Computed values

Q: What does rev-vdW-DF2 give for the reaction Mo(acac)* → Mo* + acac* on Mo(111) (acac: acetylacetonate) (remark: this method missed its lab check; the barrier may be too low, as DFT didn't follow the whole path; an earlier saddle may be higher; the saddle is mainly another motion than the bond's breaking)?
A: The reaction barrier measured from the adsorbed reactant is 0.95 eV.

Task: estimate the RPBE//rev-vdW-DF2 result for the reaction Rh(acac)(cod)* → Rh(cyclo[CH2CH2CHCHCH2CHCHCH])(acac)* + H* on Rh(111) precovered with 3.8 NH per nm² (1.57 nm² cell, acac: acetylacetonate, cod: 1,5-cyclooctadiene) (remark: the reactant is unbound in this method, so this means little).
Answer: reaction barrier measured from the adsorbed reactant 1.33 eV